Computed values

r2SCAN+rVV10 predicts that the etch step (*Cl)(*SbCl)GaCl2 → the surface without it + GaCl3(g) (GaCl3 leaving; once the site has reacted with 3 Cl2) on bare GaSb(110) surface (1.58 nm² supercell) (remark: other bonds change too) has a ZPE correction to the reaction energy toward the non-interacting products of -0.02 eV.